First-principles data

* Ni(001) on HfO2(110) (polar orthorhombic hafnia structure): r2SCAN+rVV10 (remark: this method failed a lab check: a work of adhesion's change between two substrates) interfacial work of separation 2.14 J/m^2, Wad (capped at 2γ_metal) 2.14 J/m^2, contact angle (CA) 105 deg